Computed values

cristobalite-type GeO2 [P41212, No. 92], Ir replacing Ge, 1 out of 8 by OFR2 => total magnetization of the cell 3 Bohr magnetons, highest spin moment of any atom 1.736 Bohr magnetons